Computed values

| Compound | Space group | Functional | Volume [Å3/atom] |
|---|---|---|---|
| AsFeLiO₄ | Fdd2 | r2SCAN+U | 14 |